Simulation summary

Within HSE06@PBE, Na2TaNbO6 (R-3) is found to have a calculated band-gap energy of 4.1 eV.

CaCu₂ZrS₄ (No. 7) was studied in DFT-HSE06, where its calculated band-gap energy equals 1.7 eV.

ordered Ba₀.₅Sr₀.₅TiO₃ (No. 123) (uniaxial [001] strain of -0.5%) was studied in DFT-PBE, where its calculated band-gap energy equals 1.8 eV. Measurements on Ba0.5Sr0.5TiO3 (alloy, Pm-3m) find an optical gap of 3.05 eV (film, spin-coated at 5500 rpm on Si(100), annealed 850 C, reflectance Tauc plot).

Within PBE+D3(BJ), BP (No. 42) is found to have a calculated band-gap energy of 0.0 eV. As measured, BP (adamantine, F-43m) has a band gap of 2.0 eV (300 K).

GaAlBN₃ (No. 186) was studied in DFT-HSE06, where its calculated band-gap energy equals 2.8 eV.

Within GW (G0W0 from LDA), BaTiO₃ (No. 38) is found to have a calculated band-gap energy of 3.8 eV. Measurements on BaTiO3 (tetragonal, P4mm) find a band gap of 3.3 eV.

Within GW (G0W0 from PBE), cubic SrTiO₃ (-3% (111) biaxial strain, out-of-plane dimension fixed) is found to have a calculated band-gap energy of 3.4 eV. Measurements on unstrained SrTiO3 (cubic perovskite, Pm-3m) find a band gap of 3.2 eV.

Ti₄VCrC₄ (No. 12) was studied in DFT (LDA), where its calculated band-gap energy equals 0.0 eV.

GaAlNAs (P3m1) (-3% biaxial strain in the (0001) plane) was studied in rSCAN, where its calculated band-gap energy equals 0.0 eV.

Within DFT-r2SCAN, TiW₅ (No. 65) (3 GPa) is found to have a calculated band-gap energy of 0.0 eV.

ordered SnS₀.₅Se₀.₅ (No. 26) was studied in HSE06@PBE (remark: doubtful), where its calculated band-gap energy equals 1.1 eV.

ZrSiC₂ (No. 186) was studied in SCAN, where its calculated band-gap energy equals 0.9 eV.

Within DFT (LDA), CoAuNi₂Si₄ (No. 6) ((001)-plane biaxial strain: -2%) is found to have a calculated band-gap energy of 0.0 eV.

NbW₃S₂Se₆ (No. 156) was studied in DFT (LDA), where its calculated band-gap energy equals 0.0 eV.

Within DFT-PBEsol, hexagonal LaBr₃ is found to have a calculated band-gap energy of 3.1 eV. Experiment gives it a band gap of 5.3 eV.

LaLuTaNbO₈ (No. 3) was studied in DFT (LDA), where its calculated band-gap energy equals 3.5 eV.